First-principles data

[DFT (r2SCAN)] monoclinic Ca4IrRh2PtSi4 (space group Pm): average distance from Pt to its 12 nearest neighbors = 2.823 Å, average distance from Ir to its 12 nearest neighbors = 2.817 Å
[DFT (r2SCAN)] orthorhombic NiPt7Cu intermetallic (space group Imm2): average distance from Pt to its 12 nearest neighbors = 2.742 Å
[DFT (r2SCAN)] orthorhombic WCoPt2 intermetallic (space group Cmcm): average distance from Pt to its 12 nearest neighbors = 2.732 Å